Simulation summary

| crystal | space group | system | theory | remark | isotropic ¹¹⁹Sn hyperfine coupling a [MHz] | axial ¹¹⁹Sn hyperfine coupling b (A∥ = a + 2b) [MHz] |
|---|---|---|---|---|---|---|
| rutile tin dioxide | P4_2/mnm | (Va_O–Zn_Sn) defect complex, charge +1, spin 1/2, about Cs symmetry, nucleus: Sn with 6 O at 2.01 to 2.08 Å, 4.72 Å from the atom with the most spin | DD-PBE0 on HSE06 geometries | the isotropic part lacks core polarization | 12.8 | 0.31 |